DFT results

Sc4InC2Sb (P-6m2) by r²SCAN => wavelength of the dip in R(λ) 410 nm, reflectivity at the dip 35 %
Ba₂PdCmO₆ (Fm-3m) by r²SCAN => wavelength of the dip in R(λ) 580 nm, reflectivity at the dip 11 %
YMnNiC₂ (I-4m2) by r²SCAN => wavelength of the dip in R(λ) 600 nm, reflectivity at the dip 47 %
Au₂AgIn (Fm-3m) by r²SCAN => wavelength of the dip in R(λ) 520 nm, reflectivity at the dip 68 %